At the r2SCAN level, LaNiSi2 [Cmcm] shows a mass density of 5.85 g/cm³, an atomization energy per atom of 5.31 eV per atom and an electronic density of states at the Fermi level N(E<sub>F</sub>) of 0.412 per eV per atom.